DFT results

With r²SCAN, we obtain for the barium tantalum niobium oxide BaTaNbO6 (#26) a largest coupling of a longitudinal thickness vibration of 24.9 %, a largest longitudinal piezoelectric strain coefficient of 46.8 pC/N, a largest longitudinal piezoelectric stress coefficient of 8.64 C/m², a largest transverse coefficient e31,f of a clamped film of 4.47 C/m², a largest longitudinal piezoelectric voltage coefficient of 36.7 mV m/N and a largest harvesting figure e31,f²/ε of 40.0 GPa.
With r2SCAN+rVV10, we obtain for the cobalt gallium chromium sulfide CoGaCrS4 (#156) a density of 3.93 g/cm³, an energy above competing phases of 83 meV/atom and a cohesive energy of 4.20 eV/atom.
Calculations on intermetallic Mg2AuAl3 (#194) (wavelength: 300, thickness: 10) with PBEsol, from the optical spectrum yield a plasma energy of the free electrons of 5.13 eV.
Calculations on intermetallic Li4Mg2GaAl (#115) with PBEsol, fully quasi-harmonic yield a mean linear thermal expansion at 300 K in the full quasi-harmonic approximation by PBEsol of 30.2 10⁻⁶/K.
Calculations on the potassium yttrium nickel phosphide KYNi2P2 (#194) with r²SCAN yield a magnetic moment of 0.00 μB/atom.
With DD-r2SCANH with spin-orbit coupling, we obtain for Ag2BaSe4Si (#23) an excess of the least direct gap over the band gap by DD-r2SCANH of 0.20 eV.
With r²SCAN, we obtain for the cesium potassium thorium phosphide Cs3K2ThP3 (#12) a volume of 39.7 Å³/atom.
Calculations on the magnesium zinc oxide Mg2ZnO3 (#139) with a calculation of effective masses (r2SCAN on HSE06's structure, without spin-orbit coupling) yield a hole mass in the lightest direction of 0.59 mₑ, a holes' distance to the next band at their edge of 0.66 eV, an electrons' least distance to the next band, among the states near their edge of 4.46 eV and a holes' least distance to the next band, among the states near their edge of 0.46 eV.
With r2SCAN+rVV10, we obtain for the scandium palladium arsenide ScPdAs (#186) a formation energy of -1.15 eV/atom.
Calculations on Cl6NaTaXe2 (#225) with r2SCAN+rVV10 yield a change of the mean refractive index with pressure of 58.52 10⁻³ per GPa, a largest acousto-optic figure of merit for longitudinal sound of 81.41 10⁻¹⁵ s³/kg and a largest Brillouin figure n⁷p²/ρv of 571.4 10⁻⁹ m² s/kg.
Calculations on aluminium niobate (AlNbO4) (#109) with r²SCAN yield a volume of 10.3 Å³/atom.
With r²SCAN, we obtain for Pd2CdIn (Fm-3m) a volume of 17.1 Å³/atom.